Computed values

| Formula | Case | Theory | Remark | Lattice thermal conductivity at room temperature with a boundary scattering length of 20 nm [W m⁻¹ K⁻¹] | Lattice thermal conductivity at room temperature with a boundary scattering length of 100 nm [W m⁻¹ K⁻¹] | Lattice thermal conductivity at room temperature with a boundary scattering length of 1000 nm [W m⁻¹ K⁻¹] |
|---|---|---|---|---|---|---|
| 3C-carborundum | Fe_i center, defects of charge +2 at 1 × 10²⁰ cm⁻³, no scattering by free electrons or holes | HSE06 (partly with r2SCAN force constants) + T-matrix and Boltzmann transport | the same calculation in r2SCAN missed its lab check on dopants that give free carriers; the defect's scattering is probably a little low; may not be converged in the phonon mesh | 29.9 | 68.1 | 129 |